Q: What does DFT (PBE) give for Na substituting for Mg in Mg2GaAl3O8 in C2/m (1 in 4)?
A: The a is 10.09 Å, the b-axis length is 5.722 Å, the lattice constant c is 5.915 Å, the mean distance between the dopant and its 6 nearest neighbours is 2.180 Å and the lattice volume change on a per-atom basis is 1.652 %.

Q: What does HSE06@PBE give for a (110)-cut slab of MgO (about 8 Å thick)?
A: The VBM depth below vacuum is 6.8 eV.

Task: estimate the HSE06 hybrid DFT result for Cd4Te3Se in No. 215 (remark: doubtful: it includes the strain energy of another functional's geometry).
Answer: CdTe–CdSe mixing energy (F-43m endmembers as reference) 10.97 meV per atom

Task: estimate the PET-OMat-S (machine-learned potential) result for a neutral nitrogen vacancy defect (Vac_N) (site 2 of 2) in orthorhombic MgSiN2 (32-atom cell, from the pure elements).
Answer: defect formation enthalpy ΔH_f 4.4 eV

Q: What does PBEsol+D3 give for the (11-20) surface of Al2NP in P3m1 (8.7 Å film) (remark: doubtful: it includes the strain energy of another functional's geometry)?
A: The E_surf is 0.7 J/m².

Q: What does r2SCAN meta-GGA give for the (110) surface plane of ZrSSe in No. 74 (5.3 Å film)?
A: The theoretical min. direct gap is 1.576 eV.

Q: What does DFT-LDA give for the (11-20) surface plane of RhGe in No. 186 (7.4 Å film)?
A: The DOS within ~0.4 eV of E_F is 0.499 states/eV per atom.

Q: What does DFT (PBE) give for the (11-20) surface of CrNbC2 in P-6m2 (5.8 Å film) (remark: doubtful)?
A: The E_surf is 2.6 J/m².